Crystal  Symmetry  Case  Method  Remark  Result
carborundum  #186  Sb substituting for Si at the (0001) single Shockley-type stacking fault, (3,1) in Zhdanov notation,, 4H polytype, Zhdanov notation read toward the Si face, charge state +1, relative to its bulk h site on the lower-energy side of the polar fault  PBEsol on rescaled r2SCAN geometries (VASP)  not checked against measurements; uncertain by about 0.005 eV from the potential step across the fault  site energy at 0.9 Å from the fault center toward the anion face (cubic stacking) 0.054 eV; segregation energy in a hexagonally stacked layer 1.6 Å from the fault centre towards the cation face 0.073 eV; site energy at 3.5 Å from the fault center toward the anion face (cubic stacking) 0.025 eV
germanium  #194  N_Ge at the (0001) I3 (T2) stacking fault, q = +1, with respect to the same defect in the bulk  r2SCAN (VASP)  not checked against measurements; the charge may not stay on the guest  site energy at 1.2 Å from the fault center (hexagonal stacking) -0.002 eV; site energy at 2.1 Å from the fault center (cubic stacking) -0.002 eV; site energy at 4.5 Å from the fault center (cubic stacking) -0.006 eV; site energy at 5.3 Å from the fault center (hexagonal stacking) 0.018 eV; site energy at 11.1 Å from the fault center (hexagonal stacking) 0.002 eV
gallium monoarsenide  #216  iron on a gallium site at a coherent twin boundary (CTB) on (111), rotational twin, 0 charge state, energy at its bulk site set to zero  HSE06 on r2SCAN geometries (VASP)  not checked against measurements  segregation energy E_seg (negative if favourable) in locally hexagonal stacking, 1.2 Å from the fault centre on the anion-face side -0.023 eV; site energy at 2.0 Å from the fault center toward the cation face (cubic stacking) -0.008 eV